Simulation summary

zinc-blende SiGe, (110) slab, H-terminated 11.7 Å slab / r²SCAN / E_vac − E_CBM: 3.4 eV
W2MoS5Se, neutral S-on-W antisite (next to 5 S and 1 Se) in a sheet, 27-atom cell / r²SCAN (remark: doubtful) / E_vac − E_CBM: 4.9 eV
Nb2O5 [Pmmn], (100) surface, 9.5 Å film / PBE0@PBE / E_vac − E_CBM: 3.1 eV; vs experiment: Nb2O5 (phase not stated): electron affinity = 4.33 eV
AgCl, slab cut parallel to the (001) plane, roughly 11 Å in thickness, outermost Ag sites occupied by Na / r²SCAN+rVV10 / E_vac − E_CBM: 2.5 eV
Al2InP2As [Imm2], (010) slab, film thickness 12.0 Å / r²SCAN+D3(BJ) / E_vac − E_CBM: 4.4 eV
BiMgK [P4/nmm], (100) slab, film thickness 9.7 Å / GGA-PBEsol / E_vac − E_CBM: 3.0 eV
VGaC2 [R3m], (11-20) slab, film thickness 8.2 Å / GGA-PBEsol / E_vac − E_CBM: 4.0 eV
rock-salt PbSe [Fm-3m], (001) slab, film thickness 15.3 Å / DFT-LDA / E_vac − E_CBM: 4.1 eV; vs experiment: PbSe (Fm-3m): electron affinity = 4.2 eV